Relaxed structures from a DFT study of an Al vacancy near the interface of Si3N4 on the polar faces of Al0.25Ga0.75N

They can include metastable forms and reference structures, such as a clean host or a free molecule. Learned potentials proposed many of the starting structures, and made any amorphous part.

A periodic cell (Al19Ga55H21N146Si50, charge -1), relaxed in r2SCAN:
291
Lattice="11.4786 0 0 -0.4415 11.4701 0 -0.3003 -0.2072 23.7841" pbc="T T T"
H 7.354 10.317 0.017
N 9.979 1.118 0.306
N 0.036 6.682 0.53
N 1.83 0.218 0.71
N 9.174 4.413 0.678
N 6.986 2 0.807
N 3.829 2.727 0.846
N 6.093 5.034 0.775
N 2.141 8.885 0.848
N 10.567 9.689 0.838
N 4.314 11.083 0.78
N 0.778 3.683 0.851
N 8.305 7.369 0.925
N 5.255 8.052 0.917
N 3.124 5.819 0.982
N 7.484 10.42 1.013
Ga 8.795 2.469 1.184
Ga 10.139 7.866 1.327
Al 9.279 11.008 1.295
Ga 6.56 0.284 1.405
Ga 5.682 3.197 1.409
Ga 10.956 4.869 1.407
Ga 7.846 5.562 1.448
Ga 1.785 7.033 1.37
Al 0.83 10.141 1.448
Ga 3.36 0.928 1.464
Ga 2.532 4.095 1.451
Al 4.784 6.281 1.463
Ga 6.999 8.641 1.543
Ga 3.91 9.337 1.498
N 8.82 2.509 3.228
N 9.246 10.943 3.225
N 10.973 4.855 3.33
N 10.115 7.851 3.295
N 0.878 10.081 3.339
N 6.548 0.206 3.363
N 3.511 0.958 3.393
N 5.678 3.326 3.369
N 2.607 4.074 3.411
N 7.839 5.547 3.374
N 4.847 6.338 3.384
N 1.746 7.118 3.376
N 3.911 9.324 3.426
N 0.443 1.721 3.48
N 6.965 8.618 3.455
Ga 10.15 1.248 3.898
Ga 7.03 2.016 3.908
Ga 0.832 3.51 3.93
Ga 9.222 4.276 3.94
Al 3.059 5.836 3.918
Ga 10.554 9.661 3.93
Ga 1.721 0.439 3.967
Ga 3.913 2.766 3.99
Al 6.104 5.059 3.978
Ga -0.024 6.61 3.992
Ga 8.347 7.343 3.972
Al 5.235 8.086 4.016
Al 2.153 8.856 4
Ga 7.482 10.444 3.958
Ga 4.37 11.148 4.028
N 1.734 0.44 5.945
N 10.107 1.227 5.896
N 7.005 1.959 5.895
N 3.911 2.751 5.938
N 0.797 3.56 5.931
N 9.265 4.3 5.902
N 6.121 5.046 5.865
N 3.016 5.851 5.854
N -0.017 6.566 5.95
N 8.35 7.361 5.915
N 5.207 8.134 5.898
N 2.181 8.85 5.904
N 10.553 9.654 5.887
N 7.441 10.457 5.919
N 4.392 11.13 5.986
Al 6.569 0.216 6.523
Ga 0.404 1.742 6.526
Ga 8.78 2.497 6.504
Ga 5.688 3.258 6.527
Ga 2.583 4.055 6.519
Al 10.998 4.804 6.515
Ga 7.891 5.557 6.493
Ga 4.788 6.323 6.516
Al 1.736 7.095 6.492
Ga 10.127 7.877 6.53
Ga 6.994 8.648 6.499
Al 3.909 9.37 6.523
Ga 9.228 10.924 6.537
Ga 3.482 0.965 6.577
Ga 0.848 10.136 6.564
N 6.551 0.217 8.434
N 11.002 4.794 8.419
N 7.838 5.556 8.433
N 1.738 7.097 8.385
N 6.957 8.628 8.449
N 3.934 9.331 8.416
N 3.442 1.004 8.541
N 0.432 1.701 8.524
N 8.769 2.503 8.455
N 5.645 3.285 8.492
N 2.627 4.009 8.489
N 4.84 6.318 8.48
N 10.117 7.913 8.476
N 0.858 10.187 8.538
N 9.225 10.914 8.497
Ga 9.211 4.312 9.024
Al 6.119 5.034 9.046
Ga -0.029 6.603 9.024
Ga 8.325 7.361 9.011
Al 5.234 8.092 9.027
Ga 10.104 1.238 9.101
Ga 6.994 1.999 9.088
Al 3.913 2.76 9.104
Ga 0.853 3.516 9.121
Ga 3.032 5.815 9.089
Ga 2.166 8.856 9.117
Ga 7.441 10.41 9.08
Ga 4.325 11.135 9.067
Al 1.73 0.457 9.164
Ga 10.569 9.693 9.192
N 6.136 5.003 10.943
N 8.35 7.383 10.923
N 5.217 8.088 10.916
N 3.912 2.768 11.006
N 9.201 4.314 10.95
N 2.971 5.844 11.039
N -0.011 6.644 10.95
N 7.438 10.412 11.046
N 4.272 11.048 11.009
N 1.697 0.456 11.096
N 10.077 1.296 11.052
N 7.046 1.981 11.065
N 0.825 3.497 11.13
N 2.187 8.806 11.086
N 10.565 9.756 11.214
Ga 10.974 4.867 11.523
Ga 6.473 0.168 11.591
Al 0.36 1.709 11.649
Al 8.794 2.579 11.574
Ga 5.679 3.232 11.632
Ga 7.868 5.622 11.578
Ga 4.79 6.273 11.554
Ga 10.104 7.902 11.602
Ga 6.989 8.597 11.561
Al 3.935 9.268 11.608
Ga 3.486 0.971 11.708
Al 1.675 7.071 11.678
Ga 2.608 4.059 11.781
Ga 9.137 11.028 11.754
Ga 0.95 10.12 11.868
H 0.233 1.512 13.227
H 3.742 1.131 13.29
N 6.091 0.006 13.422
N 8.941 2.946 13.382
N 6.976 8.282 13.448
N 10.792 5.202 13.451
N 8.073 5.771 13.495
N 5.006 6.11 13.454
N 1.391 7.153 13.549
N 9.989 7.818 13.495
N 4.056 8.694 13.556
N 5.573 3.146 13.728
N 2.948 4.278 13.657
N 9.017 -0.001 13.804
N 1.573 9.834 13.816
H -0.019 4.535 13.871
Si 9.146 4.566 13.931
H 6.544 3.395 13.95
Si 8.392 7.416 14.005
Si 5.485 7.619 14.042
H 4.26 9.627 13.952
Si -0.217 6.841 14.117
Si 4.55 4.658 14.213
H 0.439 2.649 14.292
Si 2.379 8.345 14.317
Si 5.593 1.342 14.444
H 9.317 10.975 14.355
Si 6.952 11.186 14.487
Si 8.832 1.723 14.563
N 0.545 3.389 14.999
N 7.253 1.389 15.142
Si 2.165 3.9 15.119
Si 0.889 10.604 15.109
N 1.517 0.806 15.375
N 10.662 10.647 15.528
N 9.195 4.319 15.599
N 3.361 2.739 15.706
N 8.456 7.857 15.712
N 4.648 0.464 15.769
N 10.089 1.836 15.764
N 5.679 7.657 15.753
N 6.58 10.179 15.789
N 4.698 4.837 15.944
N -0.393 6.791 15.868
Si 10.61 3.457 16.026
N 2.798 8.046 16.005
Si -0.11 0.806 16.137
Si 3.012 1.179 16.146
H 9.035 5.111 16.207
N 1.939 5.256 16.243
Si 7.027 8.589 16.295
Si 4.361 7.929 16.748
N 1.274 10.021 16.748
Si 4.525 3.347 16.841
Si 9.795 7.583 16.75
Si 5.258 10.866 16.781
H 6.415 2.072 16.933
Si 0.488 5.751 17.008
Si 3.43 5.396 17.054
Si -0.377 10.198 17.151
N 4.233 9.576 17.384
N 11.063 4.209 17.465
Si 2.496 9.164 17.457
N 5.684 2.371 17.584
H 6.8 6.049 17.692
N 2.58 1.356 17.791
N 10.29 8.914 17.789
N -0.157 0.315 17.857
N 9.386 6.433 17.941
N 4.044 6.702 17.95
N 6.832 0.124 18.033
N 7.069 8.765 18.005
N 3.476 4.006 18.051
H 2.022 0.621 18.199
N 0.594 6.747 18.441
H 8.726 2.137 18.489
Si 7.915 5.993 18.652
Si 7.352 10.36 18.735
Si 2.654 2.736 18.801
Si 10.043 3.885 18.905
Si 5.891 1.281 19.017
N 9.626 2.205 18.958
N 8.336 4.426 19.192
Si 10.556 6.512 19.229
N 2.091 8.852 19.189
Si 10.348 0.689 19.279
N 8.963 10.67 19.34
Si 10.093 9.298 19.493
Si 6.48 8.121 19.571
Si 4.256 6.273 19.679
N 4.955 -0.062 19.811
N 1.284 3.028 19.827
Si 1.593 7.267 19.799
N 10.91 4.976 19.924
N 3.808 2.304 19.973
N 5.41 4.901 20.018
N 2.553 5.861 20.126
N 7.485 6.864 20.102
N 4.873 7.918 20.124
N 6.389 2.477 20.238
N 9.883 7.774 20.167
N 6.608 9.748 20.162
Si 7.098 4.048 20.302
N 2.122 0.328 20.37
N -0.049 9.896 20.445
Si 1.695 10.072 20.437
Si 1.098 4.645 20.485
Si 4.88 3.373 20.625
Si 3.754 0.747 20.657
Si 4.753 9.733 20.657
Si 1.103 1.604 20.932
N 10.964 0.94 20.982
H -0.41 10.714 20.957
Si 8.683 7.381 21.329
N 0.693 7.37 21.405
H 0.15 8.233 21.368
N 3.113 9.878 21.53
Si 7.225 10.103 21.756
N 8.302 0.31 21.862
N 7.339 4.327 22.036
H 7.485 0.883 22.098
N 0.749 4.822 22.176
N 9.535 6.041 22.215
N 8.186 8.765 22.163
N 4.063 0.948 22.332
N 4.496 3.647 22.279
N 5.501 10.142 22.254
Si 9.753 1.266 22.36
N 1.66 2.306 22.406
N 10.093 3.045 22.368
H 5.458 6.138 22.398
Si -0.167 6.242 22.511
Si 8.96 4.403 22.69
Si 5.758 4.749 22.808
Si 4.027 10.831 22.815
Si 3.396 2.413 22.912
Si 0.359 3.343 22.974
H 1.898 8.672 23.61
H 10.257 9.476 23.598
H 7.947 7.306 23.698
H 4.984 7.903 23.68

A periodic cell (Al19Ga55H21N146Si50, charge -1), relaxed in r2SCAN:
291
Lattice="11.4786 0 0 -0.4415 11.4701 0 -0.3003 -0.2072 23.7841" pbc="T T T"
H 7.368 10.325 0.026
N 10.01 1.131 0.349
N 0.029 6.666 0.542
N 9.178 4.414 0.682
N 1.896 0.211 0.766
N 7.004 2.013 0.837
N 3.876 2.793 0.825
N 6.1 5.055 0.763
N 4.317 11.095 0.776
N 0.782 3.64 0.871
N 8.286 7.365 0.924
N 5.246 8.057 0.919
N 2.141 8.843 0.863
N 10.483 9.664 0.853
N 3.124 5.811 1
N 7.472 10.422 1.026
Ga 8.825 2.457 1.177
Ga 10.115 7.839 1.332
Al 0.77 10.077 1.327
Al 9.255 11.034 1.301
Ga 6.564 0.291 1.396
Ga 3.491 1.019 1.422
Ga 5.719 3.232 1.4
Ga 2.53 4.103 1.446
Ga 10.963 4.852 1.401
Ga 7.848 5.561 1.442
Ga 1.782 7.018 1.374
Al 4.778 6.284 1.459
Ga 6.99 8.645 1.54
Ga 3.898 9.34 1.491
N 8.867 2.498 3.242
N 9.261 10.987 3.241
N 3.431 0.969 3.349
N 10.972 4.822 3.333
N 10.101 7.83 3.3
N 0.845 10.1 3.281
N 6.517 0.214 3.362
N 5.674 3.324 3.369
N 2.556 4.033 3.416
N 7.83 5.543 3.373
N 4.833 6.336 3.386
N 1.726 7.117 3.383
N 3.893 9.331 3.421
N 6.958 8.631 3.457
Ga 1.619 0.472 3.931
Ga 10.247 1.283 3.922
Ga 7.043 2.013 3.897
Ga 9.21 4.276 3.942
Al 3.035 5.825 3.903
Ga 10.539 9.651 3.909
Ga 3.904 2.766 3.982
Ga 0.788 3.448 3.951
Al 6.094 5.061 3.979
Ga -0.032 6.593 3.995
Ga 8.33 7.342 3.974
Al 5.222 8.091 4.01
Al 2.127 8.869 3.977
Ga 7.472 10.465 3.957
Ga 4.33 11.153 4.013
N 3.002 5.844 5.843
N 1.698 0.458 5.902
N 10.12 1.233 5.899
N 7.001 1.96 5.887
N 3.902 2.747 5.926
N 0.779 3.535 5.927
N 9.254 4.301 5.903
N 6.11 5.047 5.865
N -0.029 6.557 5.95
N 8.335 7.362 5.915
N 5.192 8.138 5.893
N 2.162 8.859 5.887
N 10.539 9.65 5.872
N 7.429 10.463 5.915
N 4.367 11.139 5.969
Al 6.552 0.221 6.514
Ga 8.772 2.498 6.499
Ga 5.681 3.257 6.52
Ga 2.574 4.053 6.51
Al 10.984 4.799 6.516
Ga 7.879 5.558 6.494
Ga 4.775 6.324 6.508
Al 1.724 7.097 6.48
Ga 10.115 7.874 6.524
Ga 6.981 8.651 6.495
Al 3.892 9.373 6.511
Ga 0.829 10.139 6.547
Ga 9.22 10.922 6.528
Ga 3.459 0.967 6.562
Ga 0.392 1.74 6.578
N 6.537 0.218 8.424
N 8.761 2.501 8.449
N 10.996 4.79 8.416
N 7.829 5.555 8.433
N 1.73 7.099 8.374
N 6.947 8.629 8.443
N 3.922 9.334 8.404
N 3.424 1.002 8.525
N 0.423 1.7 8.544
N 5.634 3.284 8.485
N 2.615 4.008 8.478
N 4.829 6.318 8.472
N 10.108 7.913 8.47
N 0.847 10.192 8.521
N 9.215 10.916 8.487
Ga 9.202 4.311 9.024
Al 6.109 5.034 9.044
Ga -0.036 6.604 9.019
Ga 8.316 7.362 9.009
Al 5.223 8.094 9.021
Ga 10.088 1.235 9.108
Ga 6.984 1.999 9.085
Al 3.902 2.759 9.098
Ga 0.847 3.52 9.133
Ga 3.023 5.817 9.083
Ga 2.156 8.859 9.108
Ga 7.43 10.412 9.076
Ga 4.313 11.136 9.061
Al 1.722 0.452 9.172
Ga 10.559 9.694 9.187
N 9.195 4.314 10.948
N 6.128 5.002 10.939
N -0.016 6.644 10.944
N 8.343 7.383 10.918
N 5.209 8.089 10.909
N 3.903 2.766 10.998
N 2.964 5.843 11.033
N 7.43 10.414 11.041
N 4.264 11.05 11.002
N 1.688 0.452 11.094
N 10.068 1.296 11.053
N 7.039 1.983 11.059
N 0.819 3.497 11.132
N 2.179 8.808 11.077
N 10.558 9.756 11.208
Ga 10.967 4.869 11.525
Ga 6.465 0.17 11.589
Al 8.786 2.58 11.577
Ga 5.67 3.231 11.63
Ga 7.861 5.622 11.578
Ga 4.783 6.274 11.553
Ga 10.098 7.901 11.599
Ga 6.982 8.598 11.558
Al 3.928 9.269 11.605
Ga 3.475 0.969 11.71
Al 0.352 1.707 11.651
Al 1.669 7.073 11.674
Ga 2.605 4.06 11.783
Ga 9.13 11.026 11.758
Ga 0.943 10.117 11.873
H 0.228 1.506 13.227
H 3.706 1.122 13.285
N 6.091 0.017 13.42
N 8.94 2.947 13.382
N 10.79 5.203 13.449
N 6.975 8.282 13.443
N 8.071 5.772 13.494
N 5.003 6.112 13.451
N 1.389 7.156 13.543
N 9.988 7.818 13.491
N 4.053 8.697 13.551
N 5.572 3.146 13.725
N 2.949 4.28 13.654
N 9.02 -0.003 13.802
N 1.567 9.835 13.814
H 6.545 3.397 13.942
H -0.021 4.535 13.872
Si 9.145 4.568 13.933
H 4.256 9.63 13.949
Si 8.391 7.418 14.005
Si 5.483 7.622 14.042
Si -0.217 6.843 14.117
Si 4.55 4.66 14.214
H 0.442 2.648 14.294
Si 2.377 8.348 14.318
H 9.319 10.974 14.357
Si 5.604 1.348 14.455
Si 6.953 11.187 14.486
Si 8.839 1.724 14.565
N 0.546 3.394 14.995
N 7.26 1.389 15.144
Si 2.167 3.903 15.118
Si 0.889 10.607 15.112
N 1.518 0.809 15.375
N 10.664 10.65 15.533
N 9.199 4.322 15.6
N 3.364 2.741 15.702
N 8.458 7.859 15.709
N 4.653 0.469 15.769
N 10.094 1.839 15.763
N 5.68 7.66 15.75
N 6.581 10.179 15.784
N 4.7 4.839 15.944
N -0.39 6.793 15.865
Si 10.614 3.46 16.028
N 2.799 8.051 16.002
Si -0.108 0.808 16.148
Si 3.013 1.183 16.146
H 9.038 5.112 16.211
N 1.941 5.26 16.238
Si 7.029 8.59 16.295
Si 4.36 7.933 16.747
N 1.28 10.024 16.749
Si 4.525 3.348 16.844
Si 9.8 7.587 16.75
Si 5.263 10.868 16.784
H 6.421 2.082 16.933
Si 0.493 5.754 17.009
Si 3.43 5.399 17.054
Si -0.372 10.202 17.158
N 4.236 9.579 17.384
N 11.072 4.21 17.466
Si 2.498 9.168 17.467
N 5.687 2.374 17.583
H 6.811 6.047 17.686
N 2.582 1.365 17.789
N 10.298 8.914 17.789
N -0.153 0.317 17.864
N 9.395 6.433 17.938
N 4.043 6.707 17.947
N 6.844 0.125 18.029
N 7.075 8.767 18.003
N 3.473 4.008 18.051
H 2.047 0.621 18.211
N 0.602 6.749 18.441
H 8.733 2.136 18.521
Si 7.924 5.993 18.648
Si 7.364 10.362 18.736
Si 2.652 2.739 18.808
Si 10.057 3.882 18.912
Si 5.906 1.283 19.016
N 9.643 2.204 18.97
N 8.35 4.427 19.189
Si 10.564 6.513 19.228
N 2.094 8.856 19.197
Si 10.36 0.686 19.301
N 8.973 10.666 19.342
Si 10.104 9.298 19.495
Si 6.489 8.121 19.569
Si 4.261 6.279 19.677
N 4.971 -0.051 19.81
N 1.287 3.022 19.844
Si 1.598 7.27 19.805
N 10.92 4.979 19.928
N 3.813 2.314 19.975
N 5.423 4.912 20.004
N 2.56 5.864 20.133
N 7.494 6.864 20.097
N 4.881 7.92 20.12
N 6.397 2.486 20.23
N 9.891 7.773 20.167
N 6.616 9.746 20.16
N 2.139 0.334 20.347
Si 7.112 4.051 20.299
N -0.04 9.893 20.444
Si 1.102 4.641 20.497
Si 1.7 10.081 20.455
Si 4.893 3.385 20.606
Si 3.764 0.754 20.654
Si 4.768 9.737 20.655
N 10.973 0.933 21.004
Si 1.113 1.584 20.952
H -0.406 10.68 20.999
Si 8.69 7.381 21.328
N 0.699 7.368 21.416
H 0.164 8.237 21.384
N 3.134 9.883 21.523
Si 7.24 10.111 21.753
N 8.312 0.3 21.856
N 7.35 4.332 22.033
H 7.498 0.86 22.129
N 0.753 4.817 22.191
N 9.54 6.04 22.218
N 8.188 8.761 22.164
N 4.078 0.963 22.332
N 4.511 3.671 22.258
N 5.513 10.145 22.256
Si 9.749 1.244 22.4
N 1.676 2.305 22.424
N 10.099 3.039 22.382
H 5.478 6.159 22.388
Si -0.166 6.238 22.513
Si 8.971 4.4 22.69
Si 5.772 4.769 22.792
Si 4.037 10.838 22.801
Si 3.419 2.443 22.889
Si 0.359 3.334 22.982
N 0.899 10.979 23.423
H 1.902 8.624 23.624
H 10.151 9.446 23.613
H 7.933 7.309 23.695
H 4.979 7.908 23.682

A periodic cell (Al19Ga55H21N146Si50, net moment 1 μB), relaxed in r2SCAN:
291
Lattice="11.4786 0 0 -0.4415 11.4701 0 -0.3003 -0.2072 23.7841" pbc="T T T"
H 7.392 10.295 0.018
N 10.019 1.127 0.333
N 0.034 6.668 0.539
N 1.847 0.133 0.658
N 9.177 4.411 0.679
N 7.002 2.003 0.827
N 3.832 2.739 0.825
N 6.095 5.039 0.768
N 10.552 9.675 0.835
N 4.31 11.078 0.771
N 0.776 3.632 0.861
N 8.291 7.362 0.919
N 5.252 8.046 0.914
N 2.141 8.864 0.861
N 3.126 5.801 0.99
N 7.489 10.408 1.017
Ga 8.827 2.453 1.169
Ga 10.117 7.832 1.319
Al 9.27 11.031 1.285
Ga 6.587 0.281 1.392
Ga 5.712 3.215 1.397
Ga 2.52 4.096 1.445
Ga 10.959 4.844 1.4
Ga 7.847 5.553 1.444
Ga 1.786 7.003 1.369
Ga 3.536 0.972 1.463
Al 4.781 6.272 1.461
Ga 6.995 8.635 1.542
Ga 3.921 9.322 1.497
Al 0.783 9.972 1.497
N 8.873 2.494 3.234
N 9.27 10.978 3.228
N 10.977 4.823 3.332
N 10.111 7.841 3.29
N 0.863 10.128 3.335
N 6.52 0.208 3.355
N 3.425 0.957 3.361
N 5.673 3.317 3.362
N 2.563 4.038 3.412
N 7.835 5.54 3.372
N 4.836 6.333 3.384
N 1.732 7.13 3.377
N 3.9 9.327 3.421
N 6.963 8.625 3.454
Ga 10.23 1.27 3.933
Ga 7.045 2.009 3.901
Ga 9.213 4.273 3.947
Al 3.041 5.83 3.912
Ga 10.525 9.652 3.94
Ga 1.6 0.53 3.985
Ga 3.909 2.771 3.991
Ga 0.802 3.476 3.97
Al 6.097 5.057 3.98
Ga -0.028 6.597 3.998
Ga 8.336 7.338 3.977
Al 5.231 8.083 4.018
Al 2.15 8.865 4.012
Ga 7.473 10.457 3.96
Ga 4.341 11.144 4.031
N 3.002 5.845 5.844
N 1.7 0.464 5.928
N 10.123 1.232 5.899
N 7.003 1.958 5.884
N 3.904 2.746 5.926
N 0.78 3.537 5.932
N 9.257 4.3 5.902
N 6.112 5.045 5.862
N -0.026 6.559 5.947
N 8.341 7.362 5.912
N 5.196 8.137 5.895
N 2.167 8.859 5.902
N 10.544 9.652 5.882
N 7.434 10.463 5.913
N 4.371 11.138 5.974
Al 6.558 0.22 6.523
Ga 8.773 2.499 6.507
Ga 5.684 3.257 6.528
Ga 2.579 4.054 6.524
Al 10.984 4.802 6.524
Ga 7.88 5.557 6.499
Ga 4.778 6.322 6.517
Al 1.726 7.094 6.494
Ga 10.117 7.872 6.537
Ga 6.985 8.649 6.503
Al 3.9 9.371 6.528
Ga 9.22 10.923 6.543
Ga 3.467 0.969 6.581
Ga 0.389 1.745 6.599
Ga 0.833 10.141 6.568
N 6.54 0.218 8.427
N 10.997 4.791 8.419
N 7.831 5.555 8.433
N 1.731 7.099 8.382
N 6.949 8.63 8.445
N 3.925 9.334 8.413
N 3.427 1.004 8.534
N 8.762 2.501 8.451
N 5.635 3.284 8.486
N 2.616 4.008 8.483
N 4.831 6.318 8.474
N 10.11 7.914 8.475
N 0.849 10.193 8.531
N 9.217 10.917 8.493
N 0.423 1.703 8.554
Ga 9.203 4.312 9.03
Al 6.11 5.034 9.05
Ga -0.035 6.604 9.03
Ga 8.317 7.362 9.016
Al 5.226 8.093 9.03
Ga 10.087 1.237 9.121
Ga 6.985 2 9.093
Al 3.904 2.761 9.109
Ga 0.847 3.524 9.145
Ga 3.025 5.817 9.093
Ga 2.158 8.858 9.121
Ga 7.431 10.412 9.086
Ga 4.316 11.136 9.073
Al 1.723 0.454 9.185
Ga 10.56 9.695 9.2
N 6.128 5.003 10.942
N 8.343 7.384 10.922
N 5.209 8.09 10.914
N 3.904 2.768 11.006
N 9.195 4.314 10.951
N 2.965 5.844 11.038
N -0.017 6.644 10.95
N 7.43 10.415 11.046
N 4.264 11.052 11.009
N 1.689 0.455 11.103
N 10.067 1.297 11.061
N 7.039 1.983 11.062
N 0.819 3.498 11.139
N 2.18 8.808 11.083
N 10.557 9.758 11.213
Ga 10.966 4.87 11.533
Ga 6.465 0.171 11.596
Al 8.785 2.582 11.583
Ga 5.671 3.233 11.638
Ga 7.86 5.623 11.583
Ga 4.784 6.274 11.558
Ga 10.097 7.902 11.606
Ga 6.982 8.599 11.564
Al 3.928 9.27 11.612
Ga 3.477 0.972 11.719
Al 0.352 1.709 11.661
Al 1.669 7.073 11.681
Ga 2.604 4.061 11.79
Ga 9.128 11.028 11.769
Ga 0.943 10.118 11.88
H 0.224 1.508 13.236
H 3.713 1.128 13.294
N 6.089 0.016 13.424
N 8.935 2.95 13.386
N 6.972 8.285 13.448
N 10.787 5.205 13.455
N 8.068 5.774 13.496
N 5.003 6.113 13.454
N 1.387 7.157 13.548
N 9.986 7.821 13.495
N 4.051 8.698 13.556
N 5.572 3.148 13.729
N 2.947 4.282 13.66
N 9.017 -0.001 13.805
N 1.568 9.838 13.816
H 6.543 3.399 13.948
H -0.024 4.538 13.878
Si 9.14 4.57 13.937
Si 8.388 7.42 14.007
Si 5.481 7.623 14.044
H 4.255 9.631 13.954
Si -0.22 6.845 14.12
Si 4.549 4.662 14.217
H 0.438 2.653 14.298
Si 2.375 8.349 14.319
H 9.317 10.977 14.361
Si 5.6 1.349 14.455
Si 6.951 11.188 14.489
Si 8.833 1.727 14.568
N 0.543 3.396 15.002
N 7.255 1.39 15.148
Si 2.165 3.905 15.123
Si 0.888 10.612 15.11
N 1.517 0.814 15.378
N 10.662 10.655 15.527
N 9.192 4.324 15.604
N 3.363 2.745 15.709
N 8.454 7.86 15.71
N 4.649 0.471 15.771
N 10.089 1.842 15.766
N 5.676 7.66 15.753
N 6.578 10.18 15.788
N 4.701 4.842 15.948
N -0.393 6.795 15.868
Si 10.609 3.463 16.03
N 2.796 8.053 16.005
Si -0.11 0.813 16.141
Si 3.013 1.186 16.148
H 9.031 5.116 16.213
N 1.94 5.26 16.246
Si 7.025 8.59 16.294
Si 9.794 7.588 16.748
Si 4.359 7.934 16.749
N 1.274 10.028 16.748
Si 4.527 3.352 16.845
Si 5.257 10.868 16.78
H 6.414 2.075 16.932
Si 0.489 5.756 17.009
Si 3.431 5.401 17.055
Si -0.379 10.204 17.151
N 4.232 9.581 17.387
N 11.064 4.216 17.469
Si 2.495 9.17 17.456
N 5.686 2.374 17.587
H 6.794 6.056 17.697
N 2.583 1.365 17.795
N 10.292 8.917 17.786
N -0.158 0.32 17.859
N 9.383 6.439 17.939
N 6.837 0.124 18.03
N 4.041 6.709 17.952
N 7.068 8.765 18.004
N 3.48 4.012 18.057
H 2.02 0.631 18.198
N 0.593 6.751 18.444
H 8.737 2.143 18.457
Si 7.913 6 18.652
Si 7.357 10.36 18.731
Si 2.648 2.746 18.801
Si 10.043 3.889 18.907
Si 5.909 1.281 19.013
N 9.622 2.21 18.955
N 8.336 4.433 19.192
Si 10.552 6.517 19.225
N 2.092 8.858 19.19
Si 10.341 0.693 19.28
N 8.963 10.669 19.337
Si 10.094 9.302 19.488
Si 6.48 8.123 19.567
Si 4.251 6.283 19.678
N 4.96 -0.047 19.815
N 1.27 3.037 19.823
Si 1.591 7.274 19.8
N 10.903 4.984 19.931
N 3.78 2.326 20.001
N 5.411 4.916 20.021
N 2.55 5.867 20.134
N 7.485 6.871 20.106
N 4.871 7.925 20.125
N 6.38 2.487 20.235
N 9.887 7.779 20.168
N 6.607 9.751 20.158
Si 7.1 4.053 20.297
N 2.121 0.335 20.36
N -0.049 9.901 20.443
Si 1.69 10.08 20.429
Si 1.091 4.654 20.485
Si 3.749 0.758 20.65
Si 4.88 3.387 20.611
Si 4.76 9.736 20.648
Si 1.093 1.611 20.913
N 10.958 0.949 20.981
H -0.412 10.716 20.958
Si 8.684 7.392 21.326
N 0.694 7.379 21.418
H 0.145 8.239 21.373
N 3.114 9.887 21.53
Si 7.239 10.12 21.743
N 8.3 0.312 21.845
N 7.342 4.332 22.035
H 7.482 0.881 22.085
N 0.748 4.825 22.184
N 9.533 6.05 22.224
N 8.195 8.778 22.169
N 4.048 0.951 22.339
N 4.507 3.664 22.274
N 5.511 10.143 22.255
Si 9.738 1.253 22.378
N 1.661 2.317 22.401
N 10.09 3.046 22.375
H 5.468 6.158 22.403
Si -0.172 6.244 22.503
Si 8.963 4.407 22.685
Si 5.768 4.765 22.794
Si 4.045 10.834 22.789
Si 3.407 2.441 22.878
Si 0.345 3.346 22.969
N 1.212 -0.108 23.31
H 1.884 8.652 23.62
H 10.225 9.451 23.594
H 7.934 7.3 23.69
H 4.985 7.895 23.677
